At the HSE06 level, the (010) surface of Au3Sb2 (space group Ibam) (22.7 Å film) shows a calculated band gap of 0.00 eV.